Computed values

* an O dangling bond (backed by one Hf) near the interface of amorphous HfO2 on monolayer WSe2, 1.3 Å into the amorphous HfO2 from interface 1: r2SCAN+rVV10 (remark: one site in one model; one charge is only metastable; includes a wider rearrangement of the stack; the same calculation in HSE06 missed its lab check) transition level above valence band of monolayer WSe2 (+1/-1) -0.13 eV
* O vacancy with added NH near the interface of SiO2 on relaxed Si0.25Ge0.75(001), 0.0 Å into the a-SiO<sub>2</sub> from interface 1: HISS (remark: one site in one model; not checked against measurements) passivation reaction energy (negative if exothermic) exchanging atoms with N2 molecules and H2 molecules (Fermi level at mid-gap of Si0.25Ge0.75) -1.95 eV, passivation reaction energy (negative if exothermic) from NH3, releasing H2 (Fermi level at mid-gap of Si0.25Ge0.75) -0.73 eV
* zinc blende GaAs (F-43m), O atom occupying an As lattice site neighboring a vacant Ga site, total magnetic moment 2 μB for q = 0 and 1 μB for q = -1: HSE06 + one-dimensional multiphonon theory (remark: from an extrapolated curve; near or past the s-wave limit, so it only shows fast capture; such values missed their lab check badly, and real capture can be far faster) direct multiphonon capture cross-section at 300 K (hole capture at charge -1) 2.9e-13 cm², direct multiphonon capture cross-section at 150 K (hole capture at charge -1) 7.2e-13 cm², direct multiphonon capture cross-section at 450 K (hole capture at charge -1) 1.7e-13 cm², direct multiphonon capture coefficient at 300 K (hole capture at charge -1) 4.5e-06 cm³/s, activation energy of the capture cross-section near 300 K (hole capture at charge -1) -0.03 eV
* amorphous indium zinc oxide with an atomic In:Zn ratio of 1:1, O atom (neighbours Zn at 2.04 Å (which has 4 O), Zn at 2.05 Å (4 O), Zn at 2.07 Å (4 O), In at 2.07 Å (4 O); 2.31 Å from the defect) at an O vacancy (charge +2; the missing O was bonded to 2 In and 2 Zn; nearest metals In at 2.1 Å, In at 2.2 Å, Zn at 2.4 Å, Zn at 2.7 Å and Zn at 3.3 Å), broadening width 1 eV, energies corrected to reproduce the experimental peak in ZnO: r2SCAN with half a core hole (remark: such values missed their lab check; a learned potential made the glass) onset of the O K-edge absorption (where the cross-section reaches 0.25 Mb) 530.66 eV, centroid of the O K-edge absorption (over 528 to 548 eV) 538.46 eV, peak energy of the O K-edge absorption (1st of 3 peaks) 536.1 eV, peak energy of the O K-edge absorption (2nd of 3 peaks) 538.7 eV, peak energy of the O K-edge absorption (3rd of 3 peaks) 543.7 eV
* zinc blende InP, P on the In site neighboring a Si atom occupying an In lattice site, charge +2, spin 1/2, about Cs symmetry, nucleus: P with 3 P at 2.24 to 2.25 Å, part of the defect, 2.8 Å from the atom with the most spin: r2SCAN on HSE06 geometries net spin on the atom (in its Voronoi cell) 0.215 electrons
* amorphous In-Ga-Zn oxide (In:Ga:Zn = 5:1:3), Zn atom (bonded to 4 O; to 5 O without the defect; 3.33 Å from the defect) at interstitial H (charge -1; as a hydroxyl; nearest metals Ga at 2.3 Å, Zn at 2.4 Å, In at 2.7 Å, Zn at 2.8 Å and In at 2.9 Å): r2SCAN meta-GGA (remark: not checked against measurements; a learned potential made the glass; it may ionize in a larger cell; metals trap two of the electrons, and in HSE06 such forms are almost never as stable as charge +1; includes a lasting rearrangement of the glass; without the cell's charged background, about 0.2 eV higher per unit of positive charge; with the core hole its sign may differ) initial-state Zn 1s binding-energy shift (relative to its element's mean in the defect-free film) 0.54 eV, initial-state Zn 1s binding-energy shift (relative to the same atom without the defect) 0.76 eV
* rutile GeO<sub>2</sub>, Fe atom occupying a Ge lattice site, charge 0, spin 1, about D2h symmetry, nucleus: Ge with 6 O at 1.87 to 1.91 Å, 2.86 Å from the atom with the most spin, mean of 2 alike: r2SCAN on HSE06 geometries quadrupole coupling eQVzz/h of ⁷³Ge 18.6 MHz, net spin on the atom (in its Voronoi cell) -0.002 electrons
* reaction TiI4* → TiI3* + I* on Al-terminated γ-TiAl(110) precovered with 3.7 CH3CH(CH2)CH3 per nm², supercell area of 1.37 nm²: RPBE//rev-vdW-DF2 (remark: the surface itself rearranges; an adsorbed state may be short-lived; the layer rearranges into a higher form than its reference, and a lower one may exist; may include a further rebuilding of the surface; DFT didn't follow the whole path; the reactant is unbound in this method, so this means little) activation barrier from the adsorbed reactant 2.64 eV
* [TeF<sub>5</sub>(OH)]2- (solvent: water), singlet state, octahedral geometry: ωB97M-V/SMD//B3LYP-D4 with 12 explicit outer waters total intrinsic atomic orbital charge on the outer waters -0.44 e
* HfO<sub>2</sub>(001) (monoclinic, aminated, 3.8 bridging NH<sub>2</sub> + 3.8 bridging OH per nm²), F atom (in F2N; bonded to N; F-N 1.44 Å) of reacted NF3 (split into F2N (on N) and F (on Hf)), coverage 0.95 × 10¹⁴ cm⁻²: HSE06 ΔSCF on r2SCAN+rVV10 geometries (remark: not checked against measurements; the surface is metastable, as it has a lower form; other products may be lower; less sure, as electrons probably drifted into a level that the hole pulls down) core-level F 1s binding-energy shift (relative to F bonded to N in gaseous NF3) -3.51 eV
* AlH2(EtCp) adsorbed on Al-terminated NiAl(100): RPBE//rev-vdW-DF2 (remark: the same calculation in rev-vdW-DF2 missed its lab check; an adsorbate's ring lies on the surface, and has nearly left its metal) adsorption energy (negative if bound) -1.83 eV, formation energy (against Al(s), CH4(g) and H2(g)) 6.82 eV
* bare Ir(111) slab, C atom (in a molecule with no bond to the surface; bonded to 3 H and Si; one of 6 alike) of intact adsorbed SiMe3(NHSiMe3), coverage 0.98 × 10¹⁴ cm⁻²: PBEsol ΔSCF on r2SCAN+rVV10 geometries (remark: its lab check passed, but had no case like this; at best metastable, as a reacted form is lower; the hole is probably overscreened in this small cell) core-level C 1s binding energy (from the Fermi level, calibrated to one measured line) 283.79 eV